DD-RSH-CAM gives an Y_Sn center in rutile tin dioxide a displacement of the Y atom from the lattice site (charge +1) of 0.33 Å.